Computed values

Q: What does HSE give for the point defect v_Zr⁰ in a sheet of HfZr₂S₆ (27-atom host supercell) (remark: doubtful)?
A: The ionization potential (IP) is 7.1 eV.

Task: estimate the GGA-PBEsol result for the rhombohedral AgLiCl₂(101̄0) surface (No. 166) (5.4 Å thick layer).
Answer: ionization potential (IP) 6.0 eV

Q: What does WC give for the rhombohedral ordered Si₀.₅Ge₀.₅(0001) surface (No. 166) (12.8 Å film with H-terminated surfaces)?
A: The ionization potential (IP) is 4.5 eV.

Q: What does HSE06@PBE give for a nanosheet of Al₆TeSe₃S₂ (remark: doubtful)?
A: The ionization potential (IP) is 6.4 eV.

Task: estimate the r²SCAN result for the tetragonal ordered Sc₀.₅In₀.₅N(110) surface (No. 123) (4.5 Å thick layer).
Answer: ionization potential (IP) 3.9 eV

Q: What does HSE06@PBE give for the monoclinic Ga₂S₃(010) surface (6.4 Å thick layer)?
A: The ionization potential (IP) is 6.8 eV.

Task: estimate the r²SCAN result for the (11-20) surface of GaAlSb2 (R3m) (8.8 Å film).
Answer: ionization potential (IP) 4.9 eV

Q: What does GGA-PBE give for the rhombohedral ZnGeN₂(112̄0) surface (No. 160) (8.1 Å thick layer)?
A: The ionization potential (IP) is 5.5 eV.

Q: What does HSE06@PBE give for the (100) surface of Cd2SSe (Pmn21) (6.2 Å film)?
A: The ionization potential (IP) is 6.5 eV.

Q: What does GGA-PBEsol give for the (010) surface of MgZn2S3 (Cc) (17.2 Å film)?
A: The ionization potential (IP) is 5.9 eV.

Q: What does GGA-PBEsol give for the (100) surface of SnGeSi (C2/m) (12.4 Å film, hydrogen-capped)?
A: The ionization potential (IP) is 4.4 eV.

Task: estimate the HSE06@PBE result for the monoclinic Al₂B₃N₅(100) surface (No. 5) (6.3 Å thick layer).
Answer: ionization potential (IP) 6.6 eV